Calculated properties

- RuAl (Pm-3m), Hf diffusion by exchange with a vacancy, starting from Hf_Ru + V_Ru, lowest-energy pair with Hf moved to the Al site: PBEsol on r²SCAN geometries (remark: the same calculation in r2SCAN missed its lab check; an upper bound) activation energy for diffusion with a frozen-in vacancy concentration 2.23 eV
- OsAl (Pm-3m), Li diffusion by exchange with a vacancy, replacing osmium, with an osmium-site vacancy as its partner: PBEsol on r²SCAN geometries (remark: the same calculation in r2SCAN missed its lab check; an upper bound) activation energy for diffusion with a frozen-in vacancy concentration 2.75 eV